Simulation summary

| crystal | space group | case | functional | remark | result |
|---|---|---|---|---|---|
| WBaN3 | P1 | neutral point defect V_Ba (site 1 of 2), 30-atom supercell | DFT (r2SCAN) | doubtful: the run may have ended in a false, metastable or unconverged electronic or spin state | total spin magnetic moment of the cell 0.000 μ_B |
| GaIn6ScN8 | Pm | neutral point defect N_i, 32-atom supercell | DFT (LDA) | - | total spin magnetic moment of the cell 0.969 μ_B; maximum site-projected spin moment 0.509 μ_B |
| PtHf2S6 | P-3m1 | point defect I_S (site 3 of 3), substitution level 1/24 | rVV10 | doubtful | total spin magnetic moment of the cell 0.167 μ_B; maximum site-projected spin moment 0.023 μ_B |
| Al3GaInN5 | Cm | point defect C_N (next to 2 Al, 1 Ga and 1 In), substitution level 1/15 | DFT (r2SCAN) | - | total spin magnetic moment of the cell 1 μ_B; maximum site-projected spin moment 0.389 μ_B |
| Na2TiF6 (sodium hexafluorotitanate) | P-31m | point defect O_F, substitution level 1/18 | DFT (LDA) | - | total spin magnetic moment of the cell 1 μ_B; maximum site-projected spin moment 0.518 μ_B |
| BaSnO3 | R-3 | neutral Ba vacancy, 40-atom cell | DFT (r2SCAN) | - | total spin magnetic moment of the cell 2 μ_B; maximum site-projected spin moment 0.324 μ_B |
| GaSc5N6 | Pmmm | point defect C_N (site 2 of 4), substitution level 1/24 | DFT (r2SCAN) | doubtful | total spin magnetic moment of the cell 0.435 μ_B; maximum site-projected spin moment 0.144 μ_B |
| Ga8Te3Se4S | P1 | As substituting for Te (site 1 of 3), 1 in 6 | rVV10 | doubtful | total spin magnetic moment of the cell 0.494 μ_B; maximum site-projected spin moment 0.038 μ_B |